First-principles data

formula; space group; case; method; remark; result
Sc5Bi4Se; I4/mmm; (100) surface, 8.3 Å film; HISS; -; calculated band gap 0.00 eV
rhombohedral ZrS2 (zirconium sulfide); No. 166; free-standing 2D crystal, 2 layers; DFT (LDA); -; cleavage energy 0.29 J/m²
orthorhombic La3PAs2(010) surface; No. 71; 12.1 Å film; DFT-r2SCAN; -; "mean distance to the nearest neighbour 3.007 Å; distance between the film's outermost nuclei 9.217 Å; shortest distance between two atoms 2.953 Å"
orthorhombic ZnTe (zinc telluride); No. 21; -; DFT-r2SCAN; -; median energy of the optical transitions 3.872 eV
Cr2CoGaO6; R3; Cd substituting for Co, 1 in 4; DFT-PBEsol; -; "net spin moment of the cell 23 μB; largest spin moment on one atom 2.471 μB"
monoclinic SrCaCo4GaB3; No. 5; -; MACE-MPA-0 (machine-learned potential); -; formation energy -0.20 eV per atom
orthorhombic La2Ir3ZnGe4 (lanthanum iridium zinc germanide); No. 21; neutral Ge vacancy (site 1 of 3), 30-atom cell, from the pure elements; DFT-r2SCAN; -; formation energy 2.12 eV
intermetallic MgCu5; -; (110) thin film, about 10 Å thick ({311} on the underlying cubic axes), with Pd for the outermost Cu; DFT-r2SCAN; -; calculated band gap 0.00 eV
tetragonal intermetallic Ir3Rh; No. 123; neutral Ir vacancy (next to 8 Ir and 4 Rh), 32-atom cell; MVS; -; density of states within about 0.4 eV of the Fermi level 0.971 states/eV per atom
CoMg4; Pm-3m; -; DFT-r2SCAN; -; formation energy 0.41 eV per atom
cubic Pb2TiNbO6 (lead titanium niobium oxide); No. 225; Al atom occupying a Pb lattice site, 1 in 8; r2SCAN+SOC; -; density of states within about 0.4 eV of the Fermi level 0.241 states/eV per atom
TiHf2S6; P-31m; sheet, 1 layer; rev-vdW-DF2; -; ionization energy 6.33 eV
tetragonal ZrSnO4 (zirconium tin oxide); No. 119; (100) surface plane, 7.9 Å film; DFT-HSE06; -; ionization energy 7.95 eV
hexagonal intermetallic SrAg2Al3; No. 191; Cu atom occupying an Ag lattice site, 1 in 12; OFR2; -; density of states within about 0.4 eV of the Fermi level 0.284 states/eV per atom
hexagonal intermetallic CaIr2Al9; No. 191; -; optB86b-vdW; doubtful: it includes the strain energy of another functional's geometry; formation energy -0.51 eV per atom
orthorhombic Mg2ZnNiO4 (magnesium zinc nickel oxide); No. 65; -; MACE-MPA-0 (machine-learned potential); not the ground state; volume 9.8 Å³ per atom